DFT results

Formula & Method & Remark & Thermochemical reaction threshold ΔE(0 K) [eV] \\
\hline
gas-phase ion-pair formation e⁻ + SiMe4 → SiMe3⁺ + CH3⁻ + e⁻ & ωB97M-V//ωB97X-D3(BJ) & not checked against measurements & 10.02 \\